Calculated properties

Crystal & System & Method & Remark & Energy relative to the bulk rutile (P42/mnm) phase [meV per cation] & Energy of the crystal that it was cut from relative to the bulk rutile (P42/mnm) phase [meV per cation] \\
\hline
suspended 4-cation-layer-thick TiO$_{2}$ membrane cut parallel to the (112) plane of anatase (I41/amd) & nothing adsorbed on either face & r²SCAN on r²SCAN+rVV10 geometries & not checked against measurements; these methods wrongly put other TiO2 phases below rutile & 402.2 & -42.5 \\